## IrSi [Pnma], Br trapped at a vacancy of Si, Br next to 6 Ir and 4 Si, including the vacancy's formation, Br taken from Br2 gas, removed Si referred to the pure element
r2SCAN+rVV10 on rescaled r2SCAN geometries results
remark: not checked against measurements
solution energy (without zero-point energy): 3.92 eV
solution energy (with zero-point energy from r2SCAN): 3.94 eV

## an intermediate of the gas-phase ligand exchange Hf(CH3O)4 + SiH3N(CH3)2 → Hf(N(CH3)2)(CH3O)3 + SiH3OCH3, singlet, with both the old and the new bonds
ωB97X-D3(BJ) results
entropy at 298 K and 1 bar relative to the separated reactants: -189.2 J/(mol K)
total Hirshfeld charge on the first reactant's atoms: -0.02 e

## hexagonal germanium(IV) oxide, H-N pair (Hᵢ–N_O), charge +1, spin 1/2, about C1 symmetry, nucleus: O with 2 Ge at 1.73 to 1.75 Å, 2.77 Å from the atom with the most spin
HSE06 results
principal ¹⁷O hyperfine value (smallest in size): -0.19 MHz
principal ¹⁷O hyperfine value (middle in size): -0.45 MHz
principal ¹⁷O hyperfine value (largest in size): -14.4 MHz
core-polarization part of the isotropic ¹⁷O hyperfine coupling: 3.44 MHz

## Si3Ge (P-4m2) with Te on 3.12% of the Ge sites (3.8×10²⁰ cm⁻³), ordered alloy, periodic array of neutral dopants, at the undoped r2SCAN lattice, no spin-orbit coupling
r2SCAN results
remark: not checked against measurements
dopant scattering potential for electrons (rms matrix element times cell volume, between states 0.57 Å⁻¹ apart and 0.21 eV from the band edge): 46 eV Å³

## intermediate of the gas-phase ligand exchange MoHCp(CO)3 + AlCl3 → MoHCl(CO)3 + AlCpCl2, singlet, with both the old and the new bonds
PBE0-D3(BJ)//ωB97X-D3(BJ) results
remark: not checked against measurements
enthalpy at 298 K relative to the separated reactants: 9.2 kJ/mol

## defect complex of Si_Hf and H near the interface of amorphous HfO₂ on amorphous InGaZnO₄, 2.6 Å into the amorphous HfO2 from interface 1
HSE06 results
remark: one site in one model; shallow levels aren't counted; includes a wider rearrangement of the stack; its depth differs with its charge
stable charge with the Fermi level at the VBM of amorphous InGaZnO4: 3 e
stable charge with the Fermi level at the CBM of amorphous InGaZnO4: 1 e

## gaseous Sb(NH2)3, name: triamidoantimony
binary-encounter-Bethe (BEB) theory on G0W0 levels//ωB97X-D3(BJ) results
remark: not checked against measurements
electron-impact ionization rate coefficient (Maxwellian electrons, kT = 2 eV): 5.7e-16 m³/s
electron-impact ionization rate coefficient (Maxwellian electrons, kT = 3 eV): 3.9e-15 m³/s
electron-impact ionization rate coefficient (Maxwellian electrons, kT = 5 eV): 2.2e-14 m³/s
electron-impact ionization rate coefficient (Maxwellian electrons, kT = 10 eV): 1e-13 m³/s

## (V_O + H) complex near the interface of an amorphous Al₂O₃ layer on SnO(001), 1.1 Å into the amorphous Al2O3 from interface 1
r2SCAN+rVV10 results
remark: one site in one model; a nearby site is lower; a lower state of another sort isn't counted; not checked against measurements
passivation reaction energy (negative if exothermic) exchanging atoms with H2 molecules (Fermi level at mid-gap of SnO): -0.99 eV